Task: estimate the rev-vdW-DF2 result for I2 adsorbed on Al-terminated D023-ZrAl$_3$(110) (remark: some starts fell apart, so it may be short-lived).
Answer: minimum bond length from adsorbed-species iodine to surface aluminum 2.77 Å and I-I bond length of the adsorbed species 3.09 Å

Task: estimate the rev-vdW-DF2 result for AlClI$_3$ adsorbed on Al/Cu-terminated θ-CuAl$_2$(101) (remark: some starts fell apart, so it may be short-lived).
Answer: minimum bond length from adsorbed-species iodine to surface aluminum 3.09 Å, minimum bond length from adsorbed-species iodine to surface copper 2.79 Å, d_Al–Cl of the adsorbed species 2.10 Å and longest Al-I bond length in the adsorbate 2.63 Å